Computed values

r2SCAN+rVV10 predicts that Ta2V3Mn (R-3m) has a magnetization M of 0.0 μB per atom. r2SCAN meta-GGA gives ordered HgSe0.5S0.5 (I-42d) a magnetization M of 0.0 μB per atom. r2SCAN+rVV10 predicts that ordered TbTe0.25S0.75 (P63/mmc) has a shear modulus μ of 48 GPa and a modulus of elasticity of 123 GPa. r2SCAN meta-GGA predicts that Th3WN6 (Cmc21) has a largest eigenvalue of κ_lat (r2SCAN, phonon BTE, T = 300 K) of 6.57 W/m·K. r2SCAN meta-GGA gives the SrCuScTe3(001) surface (Cmcm) a surface energy of 0.4 J/m². HSE06 hybrid DFT gives Rb3CuO2 (P41212) a calculated electronic band gap of 2.9 eV. r2SCAN, without spin-orbit coupling, at 300 K predicts that hexagonal cadmium sulfide has an electron density-of-states effective mass of 0.16 m_0 and a hole density-of-states effective mass of 1.97 m_0. Boltzmann equation in r2SCAN+rVV10 gives hexagonal cadmium telluride a wave-like tunneling fraction of the lattice thermal conductivity at 300 K from r2SCAN with van der Waals corrections of 1.44 %, a lattice thermal conductivity anisotropy ratio κ_max/κ_min at 300 K (BTE, r2SCAN) of 1.06, a lattice thermal conductivity along the least conductive direction at 300 K (BTE, r2SCAN) of 3.86 W/m·K, a mean phonon Γ/ω (r2SCAN+vdW, 300 K) of 3.0 % and an average lattice thermal conductivity at 300 K from the Boltzmann transport equation with r2SCAN of 3.94 W/m·K. When CdTe (F-43m) is measured, the thermal conductivity is 0.06 W/(cm K) (300 K).